compound & space group & theory & mean distance from Cu to its 9 nearest neighbours [Å] \\
\hline
Cu5AuAg2In6Sn2 & Fmm2 & r2SCAN & 2.802 \\